First-principles data

Compound; Case; Functional; Remark; Shortest axis of the pseudocubic unit cell [Å]; Intermediate pseudocubic lattice parameter [Å]; Longest edge of the pseudocubic cell [Å]
Hf₀.₅Zr₀.₅O₂ + 3.12 at.% Mg + 3.12 at.% W (cation basis), orthorhombic Pbca, antipolar; fully relaxed, single Hf₁₅Zr₁₅MgWO₆₄ SQS; DFT-LDA; not checked against measurements; 4.960; 5.011; 5.182
monoclinic (P21/c) HfO2 with Sc on 3.12% of the cation sites and V on 3.12% of the cation sites; stress-free, one quasi-random Hf30ScVO64 cell; DFT-LDA; not checked against measurements; 5.036; 5.129; 5.206
monoclinic P21/c Hf₀.₅Zr₀.₅O₂ co-doped with Ba (6.25%) and Nb (12.5%) on the cation sublattice; fully relaxed, single Hf₁₃Zr₁₃Nb₄Ba₂O₆₄ SQS; HSE; "not checked against measurements; the monoclinic phase is strongly distorted"; 5.159; 5.203; 5.429
(Sr,Nb)-codoped Hf₀.₅Zr₀.₅O₂ in the non-polar Pbcn phase, with Sr on 6.25% and Nb on 12.5% of cation sites; fully relaxed, single Hf₁₃Zr₁₃Nb₄Sr₂O₆₄ SQS; GGA-PBEsol; not checked against measurements; 4.996; 5.168; 5.571
(Si,Ti)-codoped HfO₂ in the non-polar Pbcn phase, with Si on 3.12% and Ti on 3.12% of cation sites; fully relaxed, single Hf₃₀SiTiO₆₄ SQS; DFT-LDA; not checked against measurements; 4.864; 5.101; 5.583
t-phase ZrO₂ (space group P42/nmc) with 6.25 cation% Y and 6.25 cation% V; fully relaxed, single Zr₂₈Y₂V₂O₆₄ SQS; r2SCAN+rVV10; not checked against measurements; 5.089; 5.118; 5.196
t-phase ZrO₂ (space group P42/nmc) with 6.25 cation% Ba and 12.5 cation% Ta; fully relaxed, single Zr₂₆Ta₄Ba₂O₆₄ SQS; r2SCAN+rVV10; "not checked against measurements; the tetragonal cell is distorted, and is tetragonal only on average"; 5.151; 5.184; 5.191
monoclinic (P21/c) HfO2 with Mg on 3.12% of the cation sites and Nb on 6.25% of the cation sites; stress-free, one quasi-random Hf29Nb2MgO64 cell; r2SCAN+rVV10; not checked against measurements; 5.077; 5.171; 5.253
cation-anion co-doped ZrO₂ (La on 6.25% of metal sites, F on 3.12% of anion sites) in the antipolar orthorhombic Pbca phase; fully relaxed, single Zr₃₀La₂O₆₂F₂ SQS; r²SCAN; not checked against measurements; 5.096; 5.150; 5.293
Gd-doped tetragonal (P42/nmc) Hf₀.₂₅Zr₀.₇₅O₂ with Gd on 6.25% of cation sites and compensating vacancies on 1.56% of O sites; fully relaxed, single Zr₂₃Hf₇Gd₂O₆₃ SQS; r²SCAN; not checked against measurements; 5.115; 5.120; 5.209
tetragonal Hf₀.₅Zr₀.₅O₂ (P42/nmc) doped with nitrogen on 3.12% of the anion sites, charge-balanced by oxygen vacancies on 1.56% of the O sites; in-plane cell vectors of the polar phase's (111) plane scaled by +2% biaxial strain, own orientation of lowest energy, one special quasi-random Hf₁₆Zr₁₆O₆₁N₂ cell; GGA-PBEsol; "not checked against measurements; the tetragonal cell is distorted, and is tetragonal only on average"; 5.095; 5.111; 5.186
Sc:HfO₂ in the antipolar Pbca phase, 12.5 cation% Sc, with compensating V_O on 3.12% of O sites; in-plane cell vectors of the polar phase's (001) plane scaled by +2% biaxial strain, own orientation of lowest energy, one special quasi-random Hf₂₈Sc₄O₆₂ cell; GGA-PBEsol; not checked against measurements; 4.931; 5.128; 5.306
scandium- and hydrogen-doped HfO₂ in the nonpolar Pbcn o-phase (3.12% of cation sites and 1.56% of anion sites, respectively); fully relaxed, single Hf₃₁ScO₆₃H SQS; r²SCAN; not checked against measurements; 4.905; 5.221; 5.735
cation-anion co-doped HfO₂ (Y on 6.25% of metal sites, H on 3.12% of anion sites) in the antipolar orthorhombic Pbca phase; fully relaxed, single Hf₃₀Y₂O₆₂H₂ SQS; GGA-PBEsol; not checked against measurements; 5.005; 5.065; 5.226
Pbcn-phase HfO₂ with 1.56% uncompensated O vacancies on the O sublattice; in-plane lattice fixed to that of the (001)-oriented polar phase under 0% biaxial strain, own lowest-energy orientation, Hf₃₂O₆₃ supercell; r2SCAN+rVV10; not checked against measurements; 5.017; 5.230; 5.600
Pca2₁ HfO₂ with 6.25% Gd on cation sites, compensated by vacancies on 1.56% of O sites; in-plane cell vectors of the polar phase's (001) plane scaled by -3% biaxial strain, own orientation of lowest energy, one special quasi-random Hf₃₀Gd₂O₆₃ cell; GGA-PBEsol; not checked against measurements; 4.885; 5.090; 5.307
Pca2₁ Hf₀.₅Zr₀.₅O₂ with 3.12% Mg on cation sites, compensated by vacancies on 1.56% of O sites; in-plane cell vectors of the polar phase's (001) plane scaled by +1% biaxial strain, own orientation of lowest energy, one special quasi-random Zr₁₆Hf₁₅MgO₆₃ cell; r²SCAN; not checked against measurements; 5.029; 5.100; 5.310
Tm-doped tetragonal (P42/nmc) Hf₀.₅Zr₀.₅O₂ with Tm on 6.25% of cation sites and compensating vacancies on 1.56% of O sites; fully relaxed, single Hf₁₅Zr₁₅Tm₂O₆₃ SQS; r2SCAN+rVV10; not checked against measurements; 5.077; 5.085; 5.165
Hf₀.₅Zr₀.₅O₂ with the monoclinic P21/c structure, Ba acceptors on 6.25% of the cation sublattice, O-site vacancies (3.12%) providing charge compensation; in-plane cell vectors of the polar phase's (111) plane scaled by 0% biaxial strain, own orientation of lowest energy, one special quasi-random Hf₁₅Zr₁₅Ba₂O₆₂ cell; r2SCAN+rVV10; not checked against measurements; 5.143; 5.166; 5.437
Ba:Hf₀.₇₅Zr₀.₂₅O₂ in the antipolar Pbca phase, 6.25 cation% Ba, with compensating V_O on 3.12% of O sites; fully relaxed, single Hf₂₃Zr₇Ba₂O₆₂ SQS; r2SCAN+rVV10; not checked against measurements; 4.997; 5.118; 5.277
cation-anion co-doped ZrO₂ (Al on 6.25% of metal sites, H on 3.12% of anion sites) in the antipolar orthorhombic Pbca phase; fully relaxed, single Zr₃₀Al₂O₆₂H₂ SQS; DFT-LDA; not checked against measurements; 4.968; 4.994; 5.177
HfO₂ with the monoclinic P21/c structure, K acceptors on 6.25% of the cation sublattice, O-site vacancies (4.69%) providing charge compensation; fully relaxed, single Hf₃₀K₂O₆₁ SQS; DFT-LDA; not checked against measurements; 5.048; 5.158; 5.241
monoclinic (P21/c) ZrO2 with Ca on 6.25% of the cation sites and Nb on 12.5% of the cation sites; stress-free, one quasi-random Zr26Nb4Ca2O64 cell; DFT-LDA; not checked against measurements; 5.079; 5.176; 5.224
Pca2₁ ZrO₂ with 12.5% Gd on cation sites, compensated by vacancies on 3.12% of O sites; in-plane cell vectors of the polar phase's (001) plane scaled by 0% biaxial strain, own orientation of lowest energy, one special quasi-random Zr₂₈Gd₄O₆₂ cell; r²SCAN; not checked against measurements; 5.122; 5.180; 5.309